a-SiO<sub>2</sub> with an OH site density of 4.1 sites/nm², tetrakis(tert-butoxo)hafnium adsorbed on a full inhibitor layer of trimethoxy(propyl)silane (bound by Si(nPr)(OMe)3 + H* → SiC5H13O2* + CH4O; 2.8 per nm²), less one molecule per cell,, A = 1.45 nm², P = 10 Pa
functional: transition-state theory on ωB97M-V//r²SCAN+rVV10
remark: not checked against measurements; crowded by its periodic images; one patch of a glass that a learned potential made; the slab has a lower form; with estimated vibrations
log10(equilibrium coverage) of the molecularly adsorbed species at 250 °C, as a fraction of sites and with reactions neglected: -6.9

amorphous Si3N4 with 4.3 NH2 and 4.3 NH per nm², (cyclopentadienyl)trimethoxohafnium adsorbed on a full inhibitor layer of acetic acid (bound by AcOH + NH2* → C2H3O2* + NH3; 4.3 per nm²), 1.16 nm² cell, gas at 10 Pa
functional: transition-state theory on ωB97M-V//r²SCAN+rVV10
remark: not checked against measurements; one patch of a glass that a learned potential made; the slab has a lower form; with estimated vibrations
log10(equilibrium coverage) of the molecularly adsorbed species at 250 °C, as a fraction of sites and with reactions neglected: -11.1

a-HfO<sub>2</sub> with an OH site density of 6.7 sites/nm², isopropanol adsorbed, A = 1.19 nm², P = 10 Pa
functional: transition-state theory on r²SCAN+rVV10
remark: not checked against measurements; one patch of a glass that a learned potential made
log10(equilibrium coverage) of the molecularly adsorbed species at 250 °C, as a fraction of sites and with reactions neglected: -1.8

clean Ru(0001) surface, H2 adsorbed on a full inhibitor layer of (dimethylamino)trimethylsilane (bound by SiMe3(NMe2) → SiC5H14N* + ½ H2; 1.9 per nm²), A = 1.57 nm², P = 10 Pa
functional: transition-state theory on optB88-vdW//r²SCAN+rVV10
remark: r2SCAN+rVV10 missed its lab check on layers' densities and losses; includes a rearrangement of the surface; the adsorbed molecule has a nearly broken bond
log10(equilibrium coverage) of the molecularly adsorbed species at 250 °C, as a fraction of sites and with reactions neglected: -9.0

TiN (100), bare, hydridodimethylaluminium adsorbed, A = 1.16 nm², P = 10 Pa
functional: transition-state theory on optB88-vdW//r²SCAN+rVV10
remark: not checked against measurements
log10(equilibrium coverage) of the molecularly adsorbed species at 250 °C, as a fraction of sites and with reactions neglected: 0.0

bare Cu(111), RuO4 adsorbed on a full inhibitor layer of methanesulfonic acid (bound by MeSO3H → CH3SO3* + ½ H2; 5.4 per nm²), 1.48 nm² cell, gas at 10 Pa
functional: transition-state theory on optB88-vdW//r²SCAN+rVV10
remark: not checked against measurements; the adsorbed precursor has a lower state, perhaps behind a barrier; the adsorbed precursor is ionized, so this holds only at about one per cell; the inhibitors move aside, over an unknown barrier; the reference layer relaxed to a lower form; with estimated vibrations
log10(equilibrium coverage) of the molecularly adsorbed species at 250 °C, as a fraction of sites and with reactions neglected: -5.3

clean W(110) surface, bis(cyclopentadienyl)dimethylhafnium adsorbed on a full inhibitor layer of butylphosphonic acid (bound by BuPO3H2 → PC4H10O3* + ½ H2; 5.4 per nm²), A = 1.48 nm², P = 10 Pa
functional: transition-state theory on rev-vdW-DF2//r²SCAN+rVV10
remark: not checked against measurements; with estimated vibrations
log10(equilibrium coverage) of the molecularly adsorbed species at 250 °C, as a fraction of sites and with reactions neglected: -9.7

a-Al<sub>2</sub>O<sub>3</sub> with an OH site density of 7.2 sites/nm², trimethylindium adsorbed, A = 1.11 nm², P = 10 Pa
functional: transition-state theory on HSE06-D3(BJ)//r²SCAN+rVV10
remark: not checked against measurements; includes a surface proton's move; one patch of a glass that a learned potential made; the slab has a lower form
log10(equilibrium coverage) of the molecularly adsorbed species at 250 °C, as a fraction of sites and with reactions neglected: -1.8